We ran r2SCAN molecular dynamics on the recoil ejection of Si from the surface of clean (100) surface of Si0.5Ge0.5 with a p(2×2) arrangement of buckled dimers (kick along the outward normal to the Si atom, which has 3 Si-Ge and 1 Si-Si bonds to the surface and lies 1.55 Å below the highest atom, 1.22 nm² cell at 0 K, one trajectory after a recoil of 9.686 eV) and found that its sphere-integrated magnetic moment on the Si after 6.72 fs is 0.00 μ_B, its sphere-integrated magnetic moment on the Si after 14.07 fs is 0.00 μ_B, its sphere-integrated magnetic moment on the Si after 20.79 fs is 0.00 μ_B, its sphere-integrated magnetic moment on the Si after 29.3 fs is 0.03 μ_B, its sphere-integrated magnetic moment on the Si after 38.2 fs is 0.02 μ_B and its sphere-integrated magnetic moment on the Si after 49.73 fs is 0.20 μ_B.